DFT results

Calculations on single Cd atom on S-deficient freestanding monolayer 1H-TaS₂, one S atom removed from the top surface (at its adsorption site for approach from above) with rev-vdW-DF2 (remark: the same calculation in r2SCAN+rVV10 missed its lab check) yield a height above the sheet's mid-plane of 2.11 Å.
With r²SCAN+rVV10, we obtain for one Cu atom on free-standing monolayer h-BN with a Stone-Wales defect (at its deepest site) (remark: the atom heals the defect) a height above the sheet's mid-plane of 2.12 Å, a Bader charge of Cu of 0.01 e, a Hirshfeld moment of Cu of 0.82 μB, a net spin moment of 1 μB and a shortest Cu-N distance of 2.09 Å.
Calculations on one Ag atom on suspended single-layer 1H-MoS₂ with a vacancy cluster of one Mo plus three nearest-neighbour S atoms, cut from the top face (TS for passing through the sheet) with r²SCAN+rVV10 yield a height above the sheet's mid-plane of -1.19 Å, a Bader charge of Ag of 0.25 e, a Hirshfeld moment of Ag of 0.07 μB, a net spin moment of 1 μB, a shortest Ag-S distance of 2.42 Å and a shortest Ag-Mo distance of 2.77 Å.
With r²SCAN+rVV10, we obtain for one Al atom on free-standing monolayer 1T-HfS2 with one S vacancy in the upper face (where it lands from below) (remark: this method missed its lab check) a height above the sheet's mid-plane of -3.08 Å.
With r²SCAN+rVV10, we obtain for single Pd atom on S-deficient freestanding monolayer 1T-HfS₂, one S atom removed from the top surface (at its adsorption site for approach from above) (remark: this method missed its lab check) a height above the sheet's mid-plane of 1.59 Å.
Calculations on one Cu atom on a free-standing trigonal-prismatic (1H) MoS₂ monolayer missing two adjacent S atoms from its upper face (TS for passing through the sheet) with r²SCAN+rVV10 yield a height above the sheet's mid-plane of -0.29 Å, a Bader charge of Cu of 0.09 e, a Hirshfeld moment of Cu of 0.14 μB, a net spin moment of 1 μB, a shortest Cu-S distance of 2.17 Å and a shortest Cu-Mo distance of 2.34 Å.
With rev-vdW-DF2, we obtain for single Ti atom on S-deficient freestanding monolayer 1H-NbS₂, one S atom removed from the top surface (TS for passing through the sheet) a height above the sheet's mid-plane of -0.78 Å, a Bader charge of Ti of 1.53 e, a Hirshfeld moment of Ti of 0.00 μB, a net spin moment of 0 μB, a shortest Ti-S distance of 2.27 Å and a shortest Ti-Nb distance of 2.97 Å.
Calculations on single Ir atom on S-deficient freestanding monolayer 1T-TiS₂, one S atom removed from the top surface (adsorbed state for incidence from below) with r²SCAN+rVV10 (remark: this method missed its lab check) yield a height above the sheet's mid-plane of -1.42 Å.
With r²SCAN+rVV10, we obtain for single K atom on Te-deficient freestanding monolayer 1H-MoTe₂, one Te atom removed from the top surface (at its adsorption site for approach from above) (remark: this method missed its lab check) a height above the sheet's mid-plane of 3.30 Å.
With r²SCAN+rVV10, we obtain for one Sb atom on suspended single-layer 1H-MoSe₂ with a vacancy cluster of one Mo plus three nearest-neighbour Se atoms, cut from the top face (at its adsorption site for approach from above) (remark: this method missed its lab check) a height above the sheet's mid-plane of 1.72 Å.
With r²SCAN+rVV10, we obtain for one vanadium atom on free-standing monolayer 1H-MoS₂ with a vacancy of one molybdenum and three of its sulfur neighbours (cut from the upper face) (adsorbed state for incidence from below) (remark: this method missed its lab check) a height above the sheet's mid-plane of -0.21 Å.
With r²SCAN+rVV10, we obtain for one Na atom on a free-standing trigonal-prismatic (1H) WS₂ monolayer missing two adjacent S atoms from its upper face (TS for passing through the sheet) a height above the sheet's mid-plane of 0.09 Å, a Bader charge of Na of 0.76 e, a Hirshfeld moment of Na of 0.01 μB, a net spin moment of 1 μB, a shortest Na-S distance of 2.52 Å and a shortest Na-W distance of 2.57 Å.
Calculations on lone silver adatom on suspended monolayer 1H-WSe₂ with a tungsten monovacancy (adsorbed state for incidence from below) with r²SCAN+rVV10 (remark: this method missed its lab check) yield a height above the sheet's mid-plane of -0.14 Å.
Calculations on single Co atom on S-deficient freestanding monolayer 1T-SnS₂, one S atom removed from the top surface (at its adsorption site for approach from above) with r²SCAN+rVV10 (remark: this method missed its lab check) yield a height above the sheet's mid-plane of 1.99 Å.
With r²SCAN+rVV10, we obtain for one Co atom on free-standing monolayer 1H-WSe2 with O in place of one Se of the upper face (where it lands from above) (remark: this method missed its lab check) a height above the sheet's mid-plane of 2.62 Å.
Calculations on one Ti atom on suspended single-layer 1H-MoSe₂ with a vacancy cluster of one Mo plus three nearest-neighbour Se atoms, cut from the top face (at its adsorption site for approach from above) with r²SCAN+rVV10 (remark: this method missed its lab check) yield a height above the sheet's mid-plane of 0.14 Å.
With r²SCAN+rVV10, we obtain for single Al atom on Se-deficient freestanding monolayer 1T-PtSe₂, one Se atom removed from the top surface (adsorbed state for incidence from below) (remark: this method missed its lab check) a height above the sheet's mid-plane of -2.17 Å.
With r²SCAN+rVV10, we obtain for one Au atom on a free-standing trigonal-prismatic (1H) WS₂ monolayer missing two adjacent S atoms from its upper face (adsorbed state for incidence from below) (remark: this method missed its lab check) a height above the sheet's mid-plane of -3.84 Å.
Calculations on one Cs atom on a free-standing 1H-MoS₂ sheet with an O impurity on one S site of the upper surface (TS for passing through the sheet) with r²SCAN+rVV10 yield a height above the sheet's mid-plane of -0.17 Å, a Bader charge of Cs of 0.65 e, a Hirshfeld moment of Cs of 0.07 μB, a net spin moment of 1 μB, a shortest Cs-O distance of 2.36 Å and a shortest Cs-Mo distance of 2.45 Å.
Calculations on single Cr atom on S-deficient freestanding monolayer 1H-TaS₂, one S atom removed from the top surface (at its adsorption site for approach from above) with rev-vdW-DF2 (remark: the same calculation in r2SCAN+rVV10 missed its lab check) yield a height above the sheet's mid-plane of 1.99 Å.
Calculations on one Ir atom on a free-standing 1H-WSe₂ sheet with an O impurity on one Se site of the upper surface (at its adsorption site for approach from above) with r²SCAN+rVV10 (remark: this method missed its lab check) yield a height above the sheet's mid-plane of 2.27 Å.
With r²SCAN+rVV10, we obtain for one Co atom on freestanding single-layer h-BN with an isolated N monovacancy (at its adsorption site for approach from above) (remark: this method missed its lab check) a height above the sheet's mid-plane of 1.27 Å.
Calculations on one In atom on a free-standing trigonal-prismatic (1H) WSe₂ monolayer missing two adjacent Se atoms from its upper face (TS for passing through the sheet) with r²SCAN+rVV10 yield a height above the sheet's mid-plane of -2.38 Å, a Bader charge of In of 0.86 e, a Hirshfeld moment of In of 0.06 μB, a net spin moment of 1 μB, a shortest In-Se distance of 2.43 Å and a shortest In-W distance of 2.94 Å.
Calculations on one Na atom on free-standing monolayer h-BN with a 21.8° tilt boundary of pentagons and heptagons, with N-N bonds (where it lands from below) with r²SCAN+rVV10 (remark: this method missed its lab check) yield a height above the sheet's mid-plane of -2.91 Å.